First-principles data

formula & case & method & remark & nearest Ta neighbor distance of the O solute [angstrom] & nearest Cu neighbor distance of the O solute [angstrom] & nearest N neighbor distance of the O solute [angstrom] & Bader charge of the O solute [e] & Voronoi atomic volume of segregated O [Å³] \\
\hline
O at the coincidence heterointerface formed by Ta-terminated trigonal Ta$_{2}$N(0001) and Cu(111) & most favorable segregation site, 1 solute per 0.72 nm², supercell with 13:9 surface cells, rotation angle 13.9°, in-plane strains in Ta$_{2}$N of -1.2% and -1.2% & r2SCAN & an idealized interface, with no sites tried inside the Ta2N & 2.03 & 2.08 & 2.68 & -1.31 & 10.2 \\